According to DFT-PBEsol, Th4As3PTe4 [I-42m] (remark: doubtful: the cell and its end members may not have kept one structure) has a mixing energy relative to ThAsTe and ThPTe in the P4/nmm structure of 3.640 meV/atom.